DFT results

BaO₂Zn [P3₁21, no. 152], Al on the Zn site (AlZn), growth conditions giving the lowest defect formation energy / r2SCAN with HSE06 band edges (remark: further charges may be stable) / ΔEf(q = -1) with the Fermi energy at the VBM 5.61 eV
ordered Hf₀.₅Ti₀.₅O₂ [P1̄, no. 2], Hf on the Ti site (HfTi), growth conditions giving the lowest defect formation energy / r2SCAN with HSE06 band edges (remark: further charges may be stable) / ΔEf(q = 0) with the Fermi energy at the VBM 0.37 eV
double perovskite Ba₂MgMoO₆, Nb on the Mo site (NbMo), growth conditions giving the lowest defect formation energy / r2SCAN with HSE06 band edges / ΔEf(q = 0) with the Fermi energy at the VBM 1.05 eV / ΔEf(q = -1) with the Fermi energy at the VBM 1.95 eV
scheelite-type SrMoO4 [I41/a], interstitial Mo, in the growth that favours it most / r2SCAN with HSE06 band edges (remark: further charges may be stable) / ΔEf(q = +1) with the Fermi energy at the VBM -1.02 eV
Ca6GaN5 [P63/mcm], Fe on Ga's site, in the growth that favours it most / r2SCAN with HSE06 band edges (remark: further charges may be stable) / ΔEf(q = +3) with the Fermi energy at the VBM -1.42 eV
Mg₄N₄Zr [P1̄, no. 2], native Zr interstitial (Zrᵢ), growth conditions giving the lowest defect formation energy / r2SCAN with HSE06 band edges (remark: further charges may be stable) / ΔEf(q = +4) with the Fermi energy at the VBM -3.10 eV / ΔEf(q = +3) with the Fermi energy at the VBM -1.52 eV / ΔEf(q = +2) with the Fermi energy at the VBM 0.13 eV / ΔEf(q = +1) with the Fermi energy at the VBM 2.44 eV / ΔEf(q = 0) with the Fermi energy at the VBM 4.82 eV
BaO₈P₂Pd [C2/m, no. 12], native Ba interstitial (Baᵢ), μi fixed by the host's decomposition phases / r2SCAN with HSE06 band edges (remark: further charges may be stable) / ΔEf(q = +2) with the Fermi energy at the VBM 0.56 eV
NOSe₂Tb₃ [C2/m, no. 12], C on the N site (CN), growth conditions giving the lowest defect formation energy / r2SCAN with HSE06 band edges / ΔEf(q = +3) with the Fermi energy at the VBM 0.31 eV
C₆H₄Ag₂N₂O₅ [P2₁/c, no. 14], Cl on the O site (ClO), Wyckoff position 4e at (0.18, 0.52, 0.25), chemical potentials fixed by the host's decomposition products / r2SCAN+rVV10 with HSE06 band edges (remark: further charges may be stable) / ΔEf(q = +1) with the Fermi energy at the VBM -0.36 eV
MgO₃Zn₂ [Imm2, no. 44], native Zn interstitial (Znᵢ), growth conditions giving the lowest defect formation energy / r2SCAN with HSE06 band edges (remark: further charges may be stable) / ΔEf(q = +1) with the Fermi energy at the VBM 1.13 eV
BaSi7N10 [Pc], Mn on Si's site, site 2a at 0.42 0.03 0.34, in the growth that favours it most / r2SCAN with HSE06 band edges (remark: further charges may be stable) / ΔEf(q = +2) with the Fermi energy at the VBM 0.85 eV
OZn [P6₃mc, no. 186], native Zn interstitial (Znᵢ), growth conditions giving the lowest defect formation energy / r2SCAN with HSE06 band edges (remark: further charges may be stable) / ΔEf(q = +2) with the Fermi energy at the VBM -1.86 eV / ΔEf(q = +1) with the Fermi energy at the VBM 0.45 eV
columbite O₂Ti, Ta on the Ti site (TaTi), growth conditions giving the lowest defect formation energy / r2SCAN with HSE06 band edges (remark: further charges may be stable) / ΔEf(q = +1) with the Fermi energy at the VBM -3.38 eV
orthorhombic O₅V₂ [Pmmn, no. 59], Nb on the vanadium site (Nb(V)), growth conditions giving the lowest defect formation energy / r2SCAN+rVV10 with HSE06 band edges / ΔEf(q = 0) with the Fermi energy at the VBM 0.72 eV
Mg₃N₄SrTi [I4₁/a, no. 88], Sr on the Mg site (SrMg), 16f site at (0.02, 0.41, 0.06), most favorable growth conditions for the defect / r2SCAN with HSE06 band edges / ΔEf(q = +1) with the Fermi energy at the VBM 0.77 eV
MgO₄Se [Pnma, no. 62], Cu on the Mg site (CuMg), μi fixed by the host's decomposition phases / r2SCAN with HSE06 band edges (remark: further charges may be stable) / ΔEf(q = +1) with the Fermi energy at the VBM -0.99 eV / ΔEf(q = 0) with the Fermi energy at the VBM 0.24 eV